Relaxed structures from a DFT study of Al substituting for Hf at the (011) twin boundary in monoclinic HfO2

They can include metastable forms and reference structures, such as a clean host or a free molecule. Learned potentials proposed many of the starting structures, and made any amorphous part.

A periodic cell (AlHf107O216, charge -1), relaxed in r2SCAN:
324
Lattice="9.3556 -7.3571 0 5.9847 7.3571 0 -0.0218 0.1695 32.8333" pbc="T T T"
O 5.386 0.661 0.249
O 9.628 -6.695 0.251
O 10.499 0.661 0.252
O 5.93 -1.923 1.136
O 11.043 -1.923 1.136
O 6.801 5.434 1.136
Hf 8.998 -4.968 1.497
O 8.307 -2.86 1.478
O 3.012 0.984 1.452
O 8.125 0.984 1.453
O 13.239 0.984 1.453
Hf 4.756 2.389 1.497
Hf 9.87 2.389 1.497
O 4.065 4.497 1.478
O 9.178 4.497 1.477
Hf 4.308 -0.832 1.681
Hf 9.421 -0.832 1.681
Hf 14.534 -0.833 1.681
O 5.615 -4.389 2.343
O 10.729 -4.389 2.342
O 6.487 2.969 2.342
O 9.535 -6.696 2.715
O 5.293 0.661 2.715
O 10.406 0.661 2.716
Hf 6.764 -2.752 2.993
Hf 11.877 -2.752 2.993
Hf 7.635 4.606 2.993
O 2.689 -0.826 3.228
O 7.802 -0.825 3.228
O 12.916 -0.826 3.228
O 7.899 -4.612 3.394
Hf 2.046 1.207 3.382
Hf 7.159 1.207 3.382
Hf 12.273 1.207 3.382
O 3.656 2.745 3.394
O 8.77 2.745 3.394
O 4.988 -1.864 3.498
O 10.102 -1.864 3.499
O 5.86 5.493 3.498
O 10.327 -5.394 4.944
O 6.084 1.963 4.945
O 11.198 1.963 4.945
O 7.397 -2.695 5.022
O 12.511 -2.696 5.022
O 8.269 4.662 5.022
Hf 3.886 -1.203 5.094
Hf 8.999 -1.203 5.094
Hf 14.112 -1.203 5.094
O 3.218 0.833 5.183
O 8.332 0.834 5.183
O 13.445 0.833 5.183
Hf 8.539 -4.563 5.455
Hf 4.296 2.794 5.456
Hf 9.41 2.794 5.456
O 5.624 -0.613 6.005
O 10.738 -0.613 6.005
O 6.496 6.744 6.005
O 4.572 -2.969 6.061
O 9.685 -2.97 6.061
O 5.444 4.388 6.06
Hf 1.652 0.958 6.701
Hf 6.764 0.959 6.702
Hf 11.878 0.958 6.701
O 6.974 -4.458 6.945
O 2.731 2.899 6.946
O 7.845 2.9 6.946
Hf 6.336 -2.413 6.969
Hf 11.448 -2.414 6.97
Hf 7.207 4.944 6.969
O 2.789 -0.933 7.07
O 7.902 -0.933 7.07
O 13.016 -0.934 7.07
O 9.246 -5.509 7.254
O 10.118 1.85 7.255
O 5.004 1.85 7.257
O 5.195 -1.779 8.538
O 10.308 -1.779 8.538
O 6.067 5.577 8.537
O 2.299 0.996 8.72
O 7.412 0.997 8.721
O 12.525 0.996 8.72
Hf 8.108 -4.876 8.841
O 7.466 -2.831 8.85
Hf 3.864 2.482 8.845
Hf 8.977 2.481 8.842
O 12.58 -2.832 8.852
O 8.338 4.526 8.852
Hf 3.436 -0.888 9.106
Hf 8.549 -0.889 9.107
Hf 13.663 -0.89 9.105
O 9.872 -4.321 9.732
O 5.628 3.037 9.739
O 10.741 3.038 9.736
O 8.819 -6.676 9.788
O 4.576 0.682 9.791
O 9.69 0.681 9.788
Hf 5.904 -2.724 10.352
Hf 11.017 -2.727 10.356
Hf 6.776 4.633 10.354
O 1.869 -0.764 10.614
O 6.982 -0.762 10.615
O 12.095 -0.767 10.613
Hf 1.202 1.271 10.718
Hf 6.311 1.272 10.724
Hf 11.427 1.27 10.717
O 7.044 -4.599 10.767
O 4.115 -1.891 10.849
O 9.225 -1.897 10.846
O 2.802 2.755 10.775
O 7.914 2.758 10.771
O 4.986 5.463 10.845
O 9.456 -5.422 12.293
O 5.207 1.93 12.303
O 10.322 1.933 12.293
O 6.543 -2.679 12.395
O 11.658 -2.685 12.399
Hf 3.04 -1.14 12.428
Hf 8.155 -1.137 12.429
Hf 13.269 -1.139 12.424
O 7.417 4.679 12.398
O 2.397 0.89 12.578
O 7.508 0.895 12.578
O 12.623 0.893 12.569
Hf 7.678 -4.533 12.806
Hf 3.435 2.824 12.826
Hf 8.55 2.825 12.812
O 4.911 -0.594 13.079
O 10.024 -0.596 13.066
O 5.787 6.766 13.068
O 8.832 -2.904 13.438
O 4.594 4.458 13.441
O 9.704 4.456 13.44
Hf 0.781 0.899 14.124
Hf 5.888 0.893 14.134
Hf 10.998 0.895 14.121
O 6.139 -4.419 14.313
O 11.254 -4.424 14.332
Hf 5.439 -2.315 14.315
Hf 10.548 -2.325 14.326
O 12.298 -0.932 14.34
O 7.006 2.945 14.321
Hf 6.308 5.044 14.324
O 2.078 -0.927 14.361
O 7.194 -0.93 14.354
O 8.512 -5.364 14.644
O 4.274 2 14.672
O 9.381 2.004 14.654
O 4.801 -0.589 15.536
O 9.93 -0.566 15.515
O 5.677 6.777 15.519
Hf 7.394 -4.585 16.09
O 6.579 -2.674 16.115
O 11.69 -2.669 16.127
Hf 3.165 2.785 16.141
Hf 8.238 2.778 16.096
Hf 2.93 -1.034 16.206
Hf 8.085 -1.047 16.197
Hf 13.17 -1.021 16.174
O 1.927 0.991 16.199
O 7.039 0.976 16.174
O 12.161 0.982 16.164
O 7.425 4.694 16.152
O 3.956 -2.893 16.302
O 9.092 -2.895 16.286
O 4.83 4.448 16.286
O 8.546 -5.408 17.553
O 4.271 1.918 17.58
O 9.388 1.967 17.558
Hf 5.345 -2.536 17.848
Hf 10.51 -2.551 17.907
O 6.854 -1.015 17.922
O 11.977 -0.977 17.885
Hf 6.127 4.779 17.899
O 6.128 -4.507 17.974
O 1.716 -0.998 17.954
O 6.982 2.839 17.983
O 11.329 -4.482 18.097
Hf 0.858 0.938 18.09
Hf 5.906 0.889 18.07
Hf 11.012 0.885 18.074
O 4.354 -0.72 18.25
O 9.454 -0.701 18.227
O 14.555 -0.756 18.263
O 8.847 -3.082 19.044
O 4.454 4.169 19.065
O 9.743 4.276 19.07
Al 3.558 2.499 19.341
Hf 7.676 -4.672 19.42
Hf 8.539 2.703 19.425
O 7.431 0.812 19.633
O 12.534 0.813 19.637
O 2.422 0.86 19.62
Hf 13.128 -1.288 19.729
Hf 2.928 -1.224 19.724
Hf 8.047 -1.238 19.728
O 6.477 -2.675 19.837
O 11.397 -2.382 19.84
O 7.343 4.668 19.835
O 9.317 -5.834 19.925
O 10.161 1.524 19.936
O 5.053 1.566 19.916
O 4.234 -1.576 21.254
O 9.301 -1.574 21.281
O 2.787 2.813 21.262
O 5.104 5.771 21.256
O 7.008 -4.634 21.429
O 7.878 2.716 21.433
Hf 1.263 1.329 21.462
Hf 6.277 1.271 21.487
Hf 11.418 1.262 21.519
O 1.856 -0.732 21.599
O 6.942 -0.745 21.629
O 12.103 -0.726 21.678
Hf 5.857 -2.703 21.839
Hf 10.984 -2.685 21.805
Hf 6.725 4.657 21.835
O 9.758 -4.246 22.221
O 10.605 3.101 22.239
O 5.516 3.1 22.257
O 8.932 -6.609 22.62
O 4.646 0.737 22.619
O 9.776 0.73 22.651
Hf 3.425 -0.808 23.058
Hf 8.531 -0.812 23.075
Hf 13.686 -0.784 23.069
O 7.425 -2.777 23.305
O 12.546 -2.775 23.3
Hf 3.861 2.582 23.337
O 8.307 4.589 23.296
Hf 8.129 -4.799 23.362
Hf 8.967 2.555 23.373
O 2.301 1.135 23.458
O 7.409 1.097 23.5
O 12.544 1.122 23.503
O 5.059 -1.911 23.665
O 10.17 -1.917 23.664
O 5.945 5.444 23.665
O 9.352 -5.183 24.938
O 5.088 2.168 24.923
O 10.219 2.172 24.939
O 7.869 -0.854 25.116
O 2.76 -0.831 25.092
O 12.993 -0.844 25.103
Hf 6.313 -2.31 25.207
Hf 11.427 -2.301 25.19
Hf 7.191 5.057 25.205
O 6.984 -4.33 25.314
O 2.73 3.027 25.302
O 7.849 3.027 25.3
Hf 1.639 1.078 25.501
Hf 6.735 1.069 25.508
Hf 11.864 1.072 25.512
O 5.511 -0.48 25.959
O 10.63 -0.477 25.956
O 6.389 6.883 25.956
O 4.679 -2.853 26.361
O 9.798 -2.851 26.36
O 5.556 4.505 26.353
Hf 4.307 2.959 26.744
Hf 8.558 -4.399 26.755
Hf 9.425 2.952 26.751
O 3.197 0.996 26.976
O 8.306 0.997 26.976
O 13.425 0.996 26.982
Hf 3.874 -1.017 27.076
Hf 8.988 -1.018 27.072
Hf 14.103 -1.018 27.07
O 7.415 -2.475 27.177
O 12.532 -2.474 27.17
O 8.286 4.887 27.169
O 10.173 -5.543 27.341
O 5.923 1.822 27.341
O 11.039 1.816 27.348
O 5.109 -1.308 28.673
O 10.223 -1.307 28.673
O 5.981 6.048 28.671
O 7.914 -4.444 28.77
O 3.668 2.915 28.764
O 8.781 2.916 28.765
Hf 2.113 1.473 28.862
Hf 7.224 1.473 28.862
Hf 12.34 1.472 28.866
O 2.738 -0.579 28.978
O 7.852 -0.578 28.977
O 12.966 -0.58 28.978
Hf 6.744 -2.473 29.18
Hf 11.857 -2.473 29.175
Hf 7.614 4.884 29.178
O 5.527 -4.04 29.545
O 10.638 -4.041 29.541
O 6.397 3.317 29.543
O 0.662 0.933 30.318
O 5.774 0.933 30.316
O 10.89 0.933 30.321
Hf 14.492 -0.65 30.529
Hf 4.265 -0.649 30.532
Hf 9.38 -0.649 30.529
O 8.288 -2.629 30.64
O 4.045 4.727 30.638
O 9.159 4.728 30.639
O 3.285 1.252 30.695
O 8.398 1.253 30.694
O 13.512 1.251 30.696
Hf 9.067 -4.595 30.77
Hf 4.824 2.762 30.77
Hf 9.937 2.763 30.771
O 5.894 -1.717 31.056
O 11.007 -1.718 31.054
O 6.765 5.639 31.053
O 10.461 -4.226 32.297
O 6.219 3.131 32.296
O 11.331 3.13 32.298
O 3.132 -0.735 32.434
O 8.246 -0.734 32.434
O 13.36 -0.736 32.434
O 7.842 -4.451 32.523
Hf 7.035 -2.53 32.528
Hf 12.147 -2.531 32.527
Hf 2.125 1.267 32.46
Hf 7.239 1.266 32.459
Hf 12.351 1.266 32.46
O 3.601 2.907 32.523
O 8.714 2.906 32.524
Hf 7.905 4.826 32.527

A periodic cell (AlHf107O216, charge -1), relaxed in r2SCAN:
324
Lattice="9.3556 -7.3571 0 5.9847 7.3571 0 -0.0218 0.1695 32.8333" pbc="T T T"
O 4.538 -2.8 0.947
O 9.651 -2.8 0.948
O 5.41 4.557 0.947
Hf 10.662 -4.667 1.128
O 2.312 0.687 1.095
O 7.425 0.688 1.095
O 12.539 0.687 1.095
Hf 6.42 2.69 1.129
Hf 11.533 2.69 1.129
O 7.029 -3.028 1.192
O 12.142 -3.028 1.192
Hf 6.211 -1.111 1.192
Hf 11.324 -1.111 1.192
O 7.9 4.328 1.192
Hf 7.083 6.246 1.192
O 8.787 -5.098 1.744
O 4.545 2.26 1.744
O 9.658 2.26 1.744
O 5.085 -0.328 2.629
O 10.199 -0.328 2.63
O 5.957 7.029 2.629
O 6.412 -4.783 2.951
Hf 8.153 -3.373 3.001
O 2.349 -1.265 2.974
O 7.462 -1.264 2.974
O 12.575 -1.265 2.974
O 2.17 2.574 2.951
O 7.283 2.574 2.952
Hf 3.909 3.984 3.003
Hf 9.023 3.983 3.002
Hf 3.463 0.759 3.181
Hf 8.577 0.759 3.182
Hf 13.691 0.759 3.18
O 4.774 -2.796 3.832
O 9.888 -2.796 3.832
O 5.645 4.561 3.834
O 8.692 -5.103 4.211
O 4.449 2.254 4.212
O 9.564 2.254 4.212
Hf 5.92 -1.156 4.491
Hf 11.033 -1.156 4.492
Hf 6.791 6.201 4.49
O 1.844 0.769 4.724
O 6.957 0.769 4.725
O 12.071 0.768 4.724
Hf 10.559 -4.556 4.88
O 7.055 -3.017 4.886
O 12.168 -3.017 4.889
Hf 6.315 2.801 4.883
Hf 11.43 2.802 4.88
O 7.926 4.339 4.888
O 4.143 -0.272 4.992
O 9.255 -0.272 4.993
O 14.37 -0.271 4.991
O 9.484 -3.791 6.435
O 5.238 3.561 6.439
O 10.354 3.564 6.436
O 1.44 -1.102 6.514
O 6.553 -1.1 6.515
O 11.666 -1.1 6.516
Hf 3.042 0.394 6.592
Hf 8.153 0.395 6.593
Hf 13.267 0.394 6.591
O 6.616 -4.925 6.675
O 2.374 2.431 6.677
O 7.487 2.431 6.679
Hf 7.696 -2.964 6.951
Hf 12.808 -2.964 6.956
Hf 8.566 4.392 6.954
O 9.024 -6.372 7.494
O 4.781 0.986 7.497
O 9.894 0.986 7.495
O 3.728 -1.371 7.555
O 8.84 -1.37 7.557
O 13.956 -1.371 7.551
Hf 10.163 -4.799 8.195
Hf 5.918 2.557 8.201
Hf 11.034 2.558 8.194
O 6.13 -2.857 8.438
O 11.24 -2.858 8.439
O 6.998 4.496 8.439
Hf 5.492 -0.814 8.467
Hf 10.603 -0.813 8.468
Hf 6.364 6.541 8.463
O 1.945 0.663 8.56
O 7.058 0.665 8.564
O 12.172 0.666 8.558
O 8.401 -3.91 8.741
O 9.274 3.451 8.747
O 4.16 3.452 8.753
O 4.352 -0.179 10.029
O 9.463 -0.173 10.03
O 14.576 -0.189 10.022
O 10.813 -4.762 10.206
O 6.565 2.594 10.216
O 11.678 2.598 10.206
Hf 7.266 -3.275 10.334
Hf 12.37 -3.274 10.346
O 6.622 -1.23 10.348
O 11.735 -1.229 10.341
Hf 8.132 4.077 10.338
O 7.496 6.123 10.343
Hf 2.593 0.715 10.597
Hf 7.703 0.713 10.607
Hf 12.82 0.714 10.594
O 3.905 -2.716 11.236
O 9.028 -2.712 11.213
O 4.777 4.635 11.246
O 7.978 -5.076 11.26
O 3.729 2.283 11.286
O 8.85 2.282 11.273
Hf 10.177 -1.121 11.849
Hf 5.934 6.233 11.841
Hf 5.062 -1.125 11.851
O 1.023 0.831 12.091
O 6.133 0.839 12.115
O 11.26 0.844 12.1
Hf 9.708 -4.482 12.214
Hf 5.457 2.873 12.233
Hf 10.585 2.867 12.206
O 6.192 -3.006 12.26
O 11.303 -2.992 12.262
O 3.282 -0.279 12.339
O 8.387 -0.282 12.348
O 13.504 -0.287 12.33
O 7.068 4.35 12.264
O 8.576 -3.822 13.745
O 4.338 3.505 13.816
O 9.466 3.495 13.783
O 5.692 -1.081 13.895
O 10.837 -1.057 13.876
Hf 2.192 0.459 13.906
Hf 7.3 0.453 13.934
Hf 12.457 0.47 13.919
O 6.586 6.279 13.876
O 10.914 -4.868 14.039
O 6.648 2.497 14.08
O 11.766 2.483 14.08
Hf 6.828 -2.939 14.302
Hf 11.911 -2.909 14.336
Hf 7.712 4.415 14.299
O 8.339 -6.331 14.549
O 4.043 0.997 14.625
O 9.153 0.974 14.619
O 2.883 -1.317 14.922
O 7.977 -1.31 14.934
O 13.123 -1.281 14.934
Hf 9.344 -4.802 15.638
Hf 5.005 2.528 15.634
Hf 10.152 2.455 15.611
O 10.302 -2.844 15.657
O 5.27 -2.821 15.823
Hf 9.724 -0.824 15.827
Hf 4.573 -0.715 15.848
O 11.439 0.631 15.844
O 1.26 0.696 15.821
O 6.179 4.564 15.822
Hf 5.494 6.676 15.798
O 6.344 0.693 15.856
O 7.65 -3.779 16.128
O 8.541 3.575 16.147
O 3.414 3.707 16.203
O 14.158 0.992 16.981
O 9.158 1.014 17.103
O 3.998 1.106 17.088
Hf 6.525 -3.016 17.566
Al 12.309 -2.664 17.581
O 11.065 -1.298 17.617
O 5.821 -1.064 17.612
Hf 12.336 0.549 17.643
Hf 7.429 4.406 17.566
O 6.694 6.354 17.619
O 10.299 -4.876 17.678
O 8.341 -1.287 17.707
O 13.531 -1.315 17.728
O 3.212 -1.246 17.723
Hf 7.246 0.601 17.661
Hf 2.086 0.706 17.669
O 11.345 2.544 17.672
O 6.219 2.606 17.672
O 8.557 3.566 19.036
O 3.393 3.674 18.979
O 7.663 -3.79 19.054
Hf 9.656 -1.006 19.269
Hf 4.515 -0.911 19.304
O 11.14 0.547 19.378
O 6.031 0.619 19.394
O 6.166 4.484 19.449
Hf 5.454 6.471 19.365
Hf 9.346 -4.812 19.533
O 5.259 -2.891 19.451
O 0.951 0.612 19.464
Hf 5.022 2.519 19.517
Hf 10.162 2.451 19.532
O 10.266 -2.922 19.657
O 13.759 0.904 19.716
O 3.546 0.936 19.781
O 8.662 0.88 19.756
O 2.921 -1.462 20.519
O 8.024 -1.468 20.503
O 13.166 -1.452 20.51
Hf 6.83 -3.049 20.892
Hf 11.914 -3.008 20.887
Hf 7.71 4.307 20.898
O 6.575 2.431 21.095
O 11.679 2.41 21.091
O 10.852 -4.935 21.163
Hf 2.112 0.387 21.237
Hf 7.222 0.372 21.195
Hf 12.347 0.381 21.198
O 5.661 -1.071 21.326
O 10.81 -1.05 21.35
O 6.533 6.284 21.337
O 9.316 3.124 21.415
O 4.209 3.167 21.383
O 8.411 -4.247 21.461
O 8.51 0.021 22.742
O 13.631 0.029 22.746
O 3.407 0.018 22.759
O 6.151 -3.049 22.92
O 11.263 -3.027 22.931
O 7.027 4.313 22.918
Hf 9.693 -4.491 22.995
Hf 5.445 2.865 22.972
Hf 10.565 2.859 22.992
O 1.016 0.84 23.133
O 6.129 0.854 23.107
O 11.251 0.859 23.124
Hf 5.026 -1.114 23.324
Hf 10.137 -1.105 23.327
Hf 5.888 6.246 23.335
O 3.772 -2.661 23.723
O 8.887 -2.656 23.732
O 4.644 4.694 23.721
O 3.811 2.325 24.114
O 8.93 2.323 24.132
O 8.069 -5.038 24.162
Hf 2.589 0.779 24.573
Hf 7.695 0.779 24.559
Hf 12.813 0.782 24.569
O 6.591 -1.183 24.791
O 11.704 -1.179 24.799
O 7.461 6.17 24.798
Hf 7.26 -3.211 24.871
Hf 12.367 -3.207 24.864
Hf 8.127 4.144 24.867
O 10.816 -4.667 24.996
O 6.564 2.691 24.983
O 11.68 2.694 24.992
O 4.226 -0.328 25.159
O 9.336 -0.319 25.157
O 14.444 -0.339 25.16
O 8.504 -3.594 26.437
O 4.257 3.753 26.428
O 9.372 3.756 26.431
O 1.919 0.735 26.604
O 7.032 0.739 26.598
O 12.145 0.741 26.603
Hf 5.472 -0.718 26.703
Hf 10.583 -0.716 26.702
Hf 6.341 6.637 26.705
O 6.137 -2.742 26.799
O 11.248 -2.742 26.799
O 7.005 4.61 26.799
Hf 10.142 -4.702 27.009
Hf 5.9 2.654 27.005
Hf 11.014 2.656 27.009
O 8.911 -6.251 27.451
O 4.67 1.106 27.454
O 9.784 1.108 27.456
O 3.838 -1.267 27.855
O 8.951 -1.264 27.855
O 14.065 -1.267 27.857
Hf 12.823 -2.816 28.25
Hf 7.711 -2.814 28.253
Hf 8.581 4.541 28.252
O 6.595 -4.773 28.474
O 2.352 2.582 28.473
O 7.465 2.583 28.473
Hf 3.03 0.567 28.574
Hf 8.143 0.569 28.574
Hf 13.256 0.569 28.574
O 1.457 -0.888 28.668
O 6.571 -0.885 28.669
O 11.684 -0.885 28.668
O 9.323 -3.955 28.842
O 5.082 3.402 28.837
O 10.195 3.404 28.84
O 4.265 0.279 30.168
O 9.378 0.279 30.168
O 14.492 0.28 30.167
O 7.067 -2.853 30.264
O 12.18 -2.855 30.261
O 7.938 4.502 30.262
Hf 10.623 -4.296 30.364
Hf 6.379 3.061 30.362
Hf 11.494 3.062 30.364
O 1.895 1.01 30.474
O 7.008 1.01 30.474
O 12.122 1.01 30.474
Hf 5.898 -0.884 30.679
Hf 11.011 -0.884 30.678
Hf 6.768 6.472 30.678
O 4.678 -2.451 31.034
O 9.792 -2.451 31.034
O 5.549 4.906 31.032
O 9.168 -4.835 31.807
O 4.924 2.522 31.805
O 10.039 2.522 31.806
Hf 3.42 0.941 32.029
Hf 8.533 0.942 32.03
Hf 13.647 0.941 32.029
O 2.329 -1.042 32.135
O 7.443 -1.041 32.136
O 12.556 -1.042 32.135
O 6.68 -4.513 32.193
O 2.437 2.845 32.193
O 7.55 2.845 32.193
Hf 8.224 -3.006 32.27
Hf 3.982 4.352 32.27
Hf 9.095 4.351 32.27
O 5.051 -0.125 32.549
O 10.165 -0.125 32.549
O 5.922 7.232 32.548
